Computed values

With PBEsol, we obtain for a neutral aluminum vacancy (VAl) (next to 1 N) in GaAl2N2As (P1, no. 1) (24-atom cell, from the pure elements) a formation energy of 1.65 eV. With r2SCAN+SOC, we obtain for LaCuZnGa2(100) (I-4m2, no. 119) (6.4 Å film) a surface energy of 1.34 J/m². Calculations on a tungsten-on-magnesium substitution (WMg) in β-magnesium silicide (1 in 32) with PBEsol (remark: doubtful) yield a substitution energy of 2.76 eV. Calculations on Mg substituting for Ag in CaAu10Ag2 (P-1) (1 in 4) with HSE06 yield a density of states within about 0.4 eV of the Fermi level of 0.231 states/eV per atom.